{"formula": "Pt5Cu3", "sg": "R-3m", "case": "(20-25) surface", "xc": "DFT (r2SCAN)", "γ_surf [J m-2]": 1.96}
{"formula": "CaAl2Si2-type Cd₂BaAs₂", "case": "neutral v_Cd, cadmium-rich environment", "xc": "DFT (r2SCAN)", "E_form [eV]": 2.05}
{"formula": "Sc₂YTe", "sg": "Cmcm, orthorhombic", "xc": "DFT (r2SCAN)", "degree of elongation of the equilibrium particle shape": 1, "flatness of the equilibrium crystal shape": 1.011, "relative area of the most exposed facet family in the Wulff construction [%]": 44, "weighted surface energy of the Wulff shape [J m-2]": 0.98, "formation energy ΔE_f for a 5 nm crystallite [eV atom⁻¹]": -0.534, "sphericity Ψ of the equilibrium particle shape": 0.95}
{"formula": "RbBaPS4", "sg": "Pnma", "xc": "r²SCAN+rVV10", "density [g/cm3]": 3.29, "E_hull (compound itself excluded from the hull) [meV per atom]": -28, "crystal binding energy relative to isolated atoms [eV atom⁻¹]": 4.13}
{"formula": "Zn₃Te₂Se", "sg": "Cc, monoclinic", "xc": "a learned potential, Reuss's bound at 300 K, on a structure that the potential relaxed and DFT didn't", "Reuss-averaged bulk modulus B_R at room temperature (ML potential) [GPa]": 56.0}
{"formula": "Sc4ZrN4", "sg": "I4/m", "xc": "r²SCAN+rVV10", "net magnetization [μ_B/atom]": 0.00}
{"formula": "Ru₃Hf₃GeSb₂", "sg": "P6̄2m, hexagonal", "xc": "DFT (r2SCAN)", "calculated energy band gap [eV]": 0.00}
{"formula": "AlGa₃O₆", "sg": "P1̄, triclinic", "xc": "DFT (r2SCAN)", "B_0 [GPa]": 188}
{"formula": "ScAl3N4", "sg": "Amm2", "xc": "DFT (r2SCAN)", "formation energy per atom [eV atom⁻¹]": -1.57}
{"formula": "SnSrNa₂Se₄", "sg": "I4̄2m, tetragonal", "xc": "HSE06+D3", "net magnetization [μ_B/atom]": 0.00}
{"formula": "Co₁₄FeMn", "sg": "Cmmm, orthorhombic", "xc": "DFT (r2SCAN)", "density [g/cm3]": 8.70, "E_hull (compound itself excluded from the hull) [meV per atom]": 2, "crystal binding energy relative to isolated atoms [eV atom⁻¹]": 4.69, "density of states at the Fermi level [per eV per atom]": 0.83}
{"formula": "Cu₃Ni", "sg": "Cmmm, orthorhombic", "xc": "DFT (r2SCAN)", "density [g/cm3]": 9.24, "E_hull (compound itself excluded from the hull) [meV per atom]": 61, "crystal binding energy relative to isolated atoms [eV atom⁻¹]": 4.02, "density of states at the Fermi level [per eV per atom]": 0.45}
{"formula": "TiAl8C7", "sg": "R-3m", "xc": "hybrid DFT (HSE06)", "net magnetization [μ_B/atom]": 0.00}
{"formula": "Y2HgO4", "sg": "C2/m", "xc": "hybrid DFT (HSE06)", "formation energy per atom [eV atom⁻¹]": -2.74}
{"formula": "Al₂Sr₃N₄", "sg": "Pnna, orthorhombic", "xc": "DFT (r2SCAN)", "formation energy per atom [eV atom⁻¹]": -1.21}
{"formula": "Ge₂MoO₆", "sg": "C2/c, monoclinic", "xc": "r²SCAN+U", "modulus of rigidity [GPa]": 50, "elastic modulus (E) [GPa]": 125}
{"formula": "Er3CuAl3Si2", "sg": "P-62m", "case": "(10-10) surface", "xc": "DFT (r2SCAN)", "work function Φ [eV]": 3.00}
{"formula": "Os₄ZrHf₅", "sg": "P4/mmm, tetragonal", "xc": "DFT (r2SCAN)", "calculated energy band gap [eV]": 0.00}
{"formula": "Na₂AsS₃", "sg": "C2/m, monoclinic", "xc": "hybrid DFT (HSE06)", "calculated smallest direct gap [eV]": 3.26, "calculated band-gap energy (incl. SOC) [eV]": 3.07}
{"formula": "Sr4V3O10", "sg": "I4/mmm", "xc": "DFT (r2SCAN)", "density [g/cm3]": 5.37, "crystal binding energy relative to isolated atoms [eV atom⁻¹]": 5.96, "density of states at the Fermi level [per eV per atom]": 0.213}
{"formula": "Ga₁₅In₁₆AgSb₃₂", "sg": "I4̄m2, tetragonal", "xc": "r²SCAN+rVV10", "average volume per atom [Å3/atom]": 31.5}
{"formula": "HfY₄N₄", "sg": "R3̄m, rhombohedral", "xc": "DFT (r2SCAN)", "B_0 [GPa]": 139}
{"formula": "potassium chromite", "sg": "R3̄m, rhombohedral", "xc": "r²SCAN+U", "largest local moment [μ_B]": 2.49, "saturation magnetisation μ_0M_s [T]": 0.00, "ferromagnetic stabilization energy relative to the lowest competing magnetic order [meV per magnetic atom]": -2.3}
{"formula": "OsLaNaH₆", "sg": "F4̄3m, cubic", "case": "neutral v_La, lanthanum-rich environment", "xc": "DFT (r2SCAN)", "E_form [eV]": 8.79}